trigonal Pb5MgSe3Te3 [P3m1] was studied in HSE06, where its density equals 7.647 g/cm³, its mean distance to the nearest neighbour equals 3.066 Å, its lattice constant a equals 4.401 Å, its lattice constant c equals 21.75 Å and its mean distance from the Mg site to its 6 nearest neighbours equals 2.952 Å. Within MACE-MPA-0 (machine-learned potential), rhombohedral Sr2TiBiS6 [R-3] is found to have a shear modulus (Hill average) of 10.61 GPa, a Young's modulus (Hill average) of 29.87 GPa, an elastic constant C11 of 90.29 GPa, an elastic constant C12 of 61.09 GPa, an elastic constant C13 of 38.98 GPa and an elastic constant C33 of 56.50 GPa. trigonal HfZrSe2Te2 [P-3m1] was studied in rev-vdW-DF2, where its density of states within about 0.2 eV of the Fermi level equals 0.268 states/eV per atom. Experiment gives unstrained MgTe (phase not stated) a band gap of 3.49 eV. MgTe [Fm-3m] (+1% uniaxial strain along [001]) was studied in M11, where its computed band gap equals 5.83 eV. rhombohedral BaAl2TiO6 [R-3] was studied in MACE-MPA-0+D3(BJ) (machine-learned potential), where its elastic constant C44 equals 18.31 GPa and its Poisson's ratio (Hill average) equals 0.319. tetragonal Ca2LuNi7P3 [I-4m2] was studied in r2SCAN, where its formation energy equals -0.72 eV/atom. monoclinic Cr2ZrS4 [C2/m] (FM) was studied in HSE06, where its largest spin moment on one atom equals 3.414 μB. Within BLYP, Sr2InBi5 [I4/mmm] (started as Fmmm) is found to have a volume of 35.7 Å³/atom. tetragonal ZrIr2Co [P4/mmm] ((100) biaxial strain, ε = -1.2%) was studied in HISS+SOC, where its density of states within about 0.2 eV of the Fermi level equals 0.446 states/eV per atom, its mean Fermi velocity equals 5.688 10⁵ m/s, its energy relative to the unstrained cell equals 5.399 meV/atom and its mean in-plane stress, positive in tension equals -4.931 GPa. tetragonal W2B [I4/mcm] (P = 3 GPa) was studied in r2SCAN, where its density of states within about 0.2 eV of the Fermi level equals 0.531 states/eV per atom. FePd [Pm-3m] was studied in MEAM (force field) (remark: not the ground state; without LO-TO splitting), where its highest zone-center phonon frequency equals 244 cm-1. ZrTi4Co [P4/mmm] was studied in LDA (VWN), where its net magnetic moment equals 0.00 μB/atom. tetragonal AgInGa5 [P4/mmm] ((110) biaxial strain, ε = +1.2%) was studied in r2SCAN, where its lattice constant a equals 4.057 Å, its lattice constant c equals 8.407 Å, its density equals 6.860 g/cm³, its mean distance to the nearest neighbour equals 2.835 Å, its shortest distance from Ag to its first shell of neighbours equals 2.815 Å and its longest distance from Ag to its first shell of neighbours equals 2.921 Å. monoclinic Mn2CoS2O4 [Cm] (under uniaxial strain of -1.6% in the [010] direction) was studied in PBEsol+SOC, where its density of states within about 0.2 eV of the Fermi level equals 0.380 states/eV per atom, its largest spin moment on one atom equals 2.764 μB and its largest orbital moment on one atom, in size equals 0.018 μB. Within r²SCAN+D4, orthorhombic Mg2AgF5 [Cmcm] (under biaxial strain of +2% in the (001) plane, other dimensions fixed) is found to have an energy relative to the unstrained cell of 5.425 meV/atom and a mean in-plane stress, positive in tension of 3.399 GPa. monoclinic Y3Lu3Ta2O14 [C2] ([010]–[001] shear strain: +1.2%) was studied in HSE06@PBE, where its computed smallest direct gap equals 5.716 eV.